TASK run on H interstitial near the interface between HfO₂ and In-terminated InAs(001), 1.3 Å into the InAs from interface 1, the upper cation-terminated (001) face of InAs against HfO2, bonded to 1 O at charge +1, bonded to 1 O at charge -1 (remark: one site in one model; shallow levels aren't counted; its depth differs with its charge) finished: q (E_VBM ≤ E_F ≤ E_CBM, InAs) = 1 e